Calculated properties

- WMoO6 [P21]: DFT-PBEsol average distance from W to its 6 nearest neighbors 1.928 Å
- Ge2SiN4 [P21/m], (010)-oriented surface, 7.6 Å thick layer: DFT (LDA) VBM depth below vacuum 5.99 eV
- CdHgTe2, slab model of the (11-20) surface, film thickness ~9 Å, {110}-oriented with respect to the parent cubic axes, Se in place of the outermost Te: BLYP computed direct gap E_g,dir 0.771 eV
- zinc-blende GaN [F-43m]: DFT-PBEsol cell parameter a 4.500 Å; vs lab value: a = 4.52 Å (β)